At the a fit to the RPA's screening (on r2SCAN's bands) level, Mg16Cd7SnSe8S16 in Pm shows a range-separation parameter of the model dielectric function of 1.18 Å⁻¹.
At the DFT-PBEsol level, orthorhombic C₃Nb₂Th in #71 shows a volume per atom of 13.7 Å^3/atom.
At the hybrid DFT (HSE06) level, NiCoCrNbO6 in R-3 shows a calculated minimum vertical gap between the valence and conduction bands of 3.51 eV and a calculated E_gap with SO coupling of 3.50 eV.
At the DFT (r2SCAN) level, cubic FeMn₃Os₄ in #229 shows a volume per atom of 13.4 Å^3/atom.
According to r2SCAN (on a learned potential's structures, which DFT didn't relax again where its forces were small, with any size correction from that potential's own relaxations), rhombohedral Ba₁₂Mo₂O₃₆Zr₉ in #166 has a copper interstitial migration energy along the most favorable pathway of 0.88 eV.
At the DFT (r2SCAN) level, the (1 0 1̄) facet of monoclinic O₇PbSm₂Zr in #13 (remark: may be polar) shows a surface energy of 1.05 J m⁻².
At the r2SCAN+rVV10 level, the (0001) facet of trigonal GeNa₄P₄Sn₃ in #156 (remark: may be polar) shows a surface energy of 0.61 J m⁻².
According to hybrid DFT (HSE06), Al2Te3 in Cc has a calculated band gap of 2.12 eV. Experimentally, Al2Te3 (phase not stated) has a band gap of 2.5 eV.
According to HSEsol, orthorhombic AgInSSe in #24 has a calculated band gap of 1.15 eV.
At the DFT (r2SCAN) level, Mg3Be8Al6Si2N16 in P-3m1 shows a compression modulus of 192 GPa.
According to DFT (r2SCAN), tetragonal Ca₅Mg₄Si₄ in #87 has a volume per atom of 24.2 Å^3/atom.
At the DFT (r2SCAN) level, tetragonal Si₂TiZr₂ in #127 shows a net magnetic moment μ of 0.00 μB per atom.
At the DFT (r2SCAN) level, Na12Ce7O19(O2) in P1 shows a self-trapped hole (STH) binding energy of 1.04 eV and a hole polaron level depth (ε_pol − E_VBM) of 2.21 eV.
At the hybrid DFT (HSE06) level, orthorhombic magnesium orthophosphate (Mg₃(PO₄)₂) in #64 shows a calculated minimum vertical gap between the valence and conduction bands of 7.40 eV, a mass per unit volume of 3.40 g/cm³ and a decomposition energy ΔEd (compound minus competing phases) of 85 meV per atom. As measured, Mg3(PO4)2 (farringtonite, P21/c) has a density of 2.74 g/cm³ (measured specific gravity).
At the DFT (r2SCAN) level, triclinic BiLaMg₆O₉ in #2 shows a mass per unit volume of 5.29 g/cm³, a decomposition energy ΔEd (compound minus competing phases) of 80 meV per atom and a crystal binding energy relative to isolated atoms of 5.24 eV/atom.
According to DFT (r2SCAN), trigonal AlO₉Sr₃TaZr in #156 has a volume per atom of 12.6 Å^3/atom.